Simulation summary

ordered In<sub>0.5</sub>Al<sub>0.5</sub>As (space group P-3m1) was studied in r²SCAN, where its formation energy equals -0.2 eV atom⁻¹.
rock-salt SrTe (space group Fm-3m) was studied in GGA-PBE (remark: doubtful: it includes the strain energy of another functional's geometry), where its formation energy equals -1.8 eV atom⁻¹.
Within MACE-MPA-0+D3(BJ) (machine-learned potential), AlScO<sub>3</sub> (space group C2/m) is found to have a formation energy of -3.5 eV atom⁻¹.
NiAs-type CrTe (space group P63/mmc) was studied in GGA-PBE (remark: doubtful: it includes the strain energy of another functional's geometry), where its formation energy equals 0.0 eV atom⁻¹.